- MoS2, sheet, -0.8% uniaxial strain in its plane, at right angles to a shortest lattice vector: DFT-PBE ΔE vs. the undeformed cell 0.818 meV atom⁻¹, 2D uniaxial stress σ (positive in tension) -1.001 N/m
- MgScAlO₄ (space group R3m), +1.6% uniaxial strain along [11-20], other dimensions held: DFT-PBEsol ΔE vs. the undeformed cell 2.086 meV atom⁻¹, axial stress under uniaxial loading (tensile positive) 4.250 GPa
- Ba₂ZrTiO₆ (space group P4/mmm), -2% biaxial strain in the (110) plane: PET-MAD-S 1.6 (machine-learned potential) ΔE vs. the undeformed cell 12.56 meV atom⁻¹, average in-plane stress (tensile positive) -7.604 GPa
- Zn₃SSeTe (space group P3m1), +3% biaxial strain in the (11-20) plane, other dimensions held: DFT-PBE (remark: doubtful) ΔE vs. the undeformed cell 15.19 meV atom⁻¹
- B₂PN, 2D form, +3% biaxial strain in its plane: DFT-r2SCAN ΔE vs. the undeformed cell 47.59 meV atom⁻¹, average in-plane stress (tensile positive) 6.551 N/m
- L12 Fe₃Pt (space group Pm3̄m), -1% biaxial strain in the (001) plane: EAM (force field) ΔE vs. the undeformed cell 0.511 meV atom⁻¹, average in-plane stress (tensile positive) -0.760 GPa
- hexagonal zinc telluride (space group P6₃mc), +1.6% biaxial strain in the (0001) plane: PBE+D3(BJ) ΔE vs. the undeformed cell 4.064 meV atom⁻¹, average in-plane stress (tensile positive) 1.607 GPa
- ScBa₂BiO₆ (space group P4/mmm), +1.5% biaxial strain in the (001) plane: PET-OMat-S (machine-learned potential) ΔE vs. the undeformed cell 5.475 meV atom⁻¹, average in-plane stress (tensile positive) 3.656 GPa
- ordered In₀.₅Ga₀.₅Se (space group I222), +2% biaxial strain in the (001) plane: DFT-PBE ΔE vs. the undeformed cell 3.471 meV atom⁻¹, average in-plane stress (tensile positive) 1.060 GPa
- HfNb₃O₈ (space group Cmmm), +0.8% uniaxial strain along [100]: MACE-MPA-0 (machine-learned potential) ΔE vs. the undeformed cell 0.726 meV atom⁻¹, axial stress under uniaxial loading (tensile positive) 2.332 GPa
- ZnSiO3 (space group R32), +1% biaxial strain in the (0001) plane: rigid-ion Morse (force field) ΔE vs. the undeformed cell 2.603 meV atom⁻¹, average in-plane stress (tensile positive) 4.577 GPa
- zinc-blende Sn₀.₅Si₀.₅, -1.5% biaxial strain in the (111) plane: PBE+D3 ΔE vs. the undeformed cell 5.383 meV atom⁻¹, average in-plane stress (tensile positive) -2.111 GPa
- ordered Sn₀.₅Si₀.₅O₂ (space group I4₁md), -1.2% biaxial strain in the (001) plane: MACE-MPA-0 (machine-learned potential) ΔE vs. the undeformed cell 2.909 meV atom⁻¹, average in-plane stress (tensile positive) -3.891 GPa
- 2H-molybdenum(IV) telluride, +1.5% uniaxial strain along [11-20], other dimensions held: rev-vdW-DF2 ΔE vs. the undeformed cell 2.018 meV atom⁻¹, axial stress under uniaxial loading (tensile positive) 1.735 GPa
- ordered Hf₀.₅Zr₀.₅O₂ (space group P4̄m2), +3.6% shear strain between [001] and [110]: DFT-PBEsol ΔE vs. the undeformed cell 1.346 meV atom⁻¹, shear stress 1.108 GPa
- Na₂LiF₃ (space group P3̄m1), +1% biaxial strain in the (0001) plane: PET-OMAD-S (machine-learned potential) ΔE vs. the undeformed cell 0.718 meV atom⁻¹, average in-plane stress (tensile positive) 1.034 GPa